LaRuSi2 (space group P2_1/m, monoclinic), (100) face, top layer La, then Si by r2SCAN → workfunction 2.80 eV